Computed values

Q: What does PBE+D3(BJ) give for Pt2Te3 (R-3m) (+1.2% uniaxial strain along [0001])?
A: The cell parameter a is 4.008 angstrom, the c lattice constant is 50.56 angstrom, the D_calc is 10.95 g/cm³, the avg. NN distance rNN is 2.663 angstrom, the shortest Pt–neighbor distance in the first coordination shell is 2.618 angstrom and the longest Pt–X distance (X = first-shell neighbor) is 2.732 angstrom.
Measurements on unstrained Pt2Te3 (rhombohedral, R-3m) find a = 4.003, c = 50.89 Å (hexagonal axes).

Q: What does DFT (r2SCAN) give for AlInPSb (No. 25) (+1.5% biaxial strain in the (010) plane)?
A: The atomic volume is 28 Å3/atom.

Task: estimate the MACE-MPA-0 (machine-learned potential) result for HfO5W (No. 31) (remark: without LO-TO splitting).
Answer: maximum zone-center phonon frequency (no LO-TO splitting) 859 cm⁻¹

Task: estimate the mBJ result for FeKTe2 (No. 15).
Answer: largest on-site spin moment 3.256 Bohr magnetons

Q: What does DFT (LDA) give for C5Hf2Si3 (No. 160)?
A: The calculated bandgap energy is 0.0 eV.

Q: What does DFT (LDA) give for GeN4SiZr (No. 6)?
A: The hole conductivity effective mass (directional harmonic mean) is 1.383 m0.

Task: estimate the DFT (LDA) result for SnHg3Se3Te (Pm) (remark: doubtful: it includes the strain energy of another functional's geometry).
Answer: enthalpy of formation -0.1 eV atom⁻¹

Task: estimate the PET-OMat-S (machine-learned potential) result for Co8NbTa3 (No. 156).
Answer: G_VRH 98.45 GPa, E_Hill 255.5 GPa, stiffness matrix element C11 372.6 GPa, stiffness matrix element C12 138.9 GPa, stiffness matrix element C13 129.4 GPa and stiffness matrix element C33 352.6 GPa

Task: estimate the DFT (PBEsol) result for FH7Mg4 (No. 38).
Answer: atomic volume 10 Å3/atom

Task: estimate the DFT (PBEsol) result for BaO6SrZr2 (No. 38).
Answer: longest O–X distance (X = first-shell neighbor) 2.106 angstrom

Task: estimate the DFT (PBE) result for Ta2NbVC3 (R3m) (at 10 GPa).
Answer: density of states within about 0.2 eV of the Fermi energy 0.424 states/eV per atom

Q: What does WC give for BrCl3K4 (No. 47)?
A: The calculated bandgap energy is 4.7 eV.

Q: What does DFT (PBE) give for NiSi2Zr (No. 31) (-0.75% biaxial strain in the (100) plane)?
A: The atomic volume is 14 Å3/atom.

Q: What does SevenNet-0 (machine-learned potential) give for LuSc3Ga2Al2O12 (R3) (+2.4% uniaxial strain along [0001]) (remark: without LO-TO splitting)?
A: The maximum zone-center phonon frequency (no LO-TO splitting) is 688 cm⁻¹.

Task: estimate the mBJ result for Al3In4N8Sc (No. 6) (on the lattice of ScGa4Al3N8).
Answer: hole conductivity effective mass (directional harmonic mean) 0.939 m0

Q: What does DFT (PBE) give for LuV2Zn9 (No. 141)?
A: The atomic volume is 16 Å3/atom.